First-principles data

| compound | space group | method | incompressibility [GPa] |
|---|---|---|---|
| N₄Ta₃W | No. 187 | DFT-PBE | 346 |